The Al vacancy (V_{Al}) in alpha-Al₂O₃ [No. 167] (charge 0, spin 3/2, about C3 symmetry, nucleus: Al with 6 O at 1.84 to 1.99 Å, 1.87 Å from the atom with the most spin, mean of 3 alike) was studied in r²SCAN on HSE06 geometries (remark: the ground state is unsure; the isotropic part lacks core polarization), where its isotropic hyperfine parameter a for ²⁷Al equals -6.46 MHz and its ²⁷Al dipolar hyperfine coupling b (A∥ = a_iso + 2b) equals 0.35 MHz.